Calculated properties

gas-phase dissociation Me2SO2⁻ (in loosely held pieces) → CH3SO2 + CH3⁻, parent molecule: dimethyl sulfone; ωB97M-V//ωB97X-D3(BJ) (remark: not checked against measurements; the ion is at best metastable; a dipole-bound anion wouldn't show in this basis); dissociation energy at 0 K: 2.54 eV
bond cleavage in isolated SiF(OH)2⁻ giving SiF(OH)⁻ + OH; ωB97M-V//ωB97X-D3(BJ) (remark: not checked against measurements); dissociation energy at 0 K: 5.12 eV
the gas-phase dissociation MoF5(OH)⁺ → MoF5 + OH⁺; ωB97M-V//ωB97X-D3(BJ) (remark: not checked against measurements); dissociation energy at 0 K: 3.87 eV
fragmentation pathway [HCOOH]⁺ → HOCH + [O]⁺ (gas phase), parent molecule: formic acid; ωB97M-V//ωB97X-D3(BJ) (remark: not checked against measurements); dissociation energy at 0 K: 10.16 eV
gas-phase dissociation Co(NMe2)2⁺ → Co(NMe2)⁺ + NMe2; ωB97M-V//ωB97X-D3(BJ) (remark: not checked against measurements; a ground state's spin is unsure); dissociation energy at 0 K: 2.75 eV
gas-phase cleavage of CF3CH2CHF2⁺ into CHF2CH2 and CF3 with charge retention on CF3, parent molecule: 1,1,1,3,3-pentafluoropropane; ωB97M-V//ωB97X-D3(BJ) (remark: not checked against measurements; the ion is at best metastable); dissociation energy at 0 K: 1.24 eV
loss of H⁻ from gaseous MoH2F⁻ to give MoHF; ωB97M-V//ωB97X-D3(BJ) (remark: not checked against measurements); dissociation energy at 0 K: 3.24 eV
gas-phase dissociation AlH(nPr)⁺ → Al(nPr) + H⁺; ωB97M-V//ωB97X-D3(BJ) (remark: not checked against measurements); dissociation energy at 0 K: 9.27 eV